Mg4Zn2CoNiF16 [P-1] by HSE06 (remark: doubtful: it includes the strain energy of another functional's geometry) → alloy formation enthalpy from the P$\bar{1}$ parent compounds Mg$_2$ZnCoF$_8$ and Mg$_2$ZnNiF$_8$ 0.302 meV atom⁻¹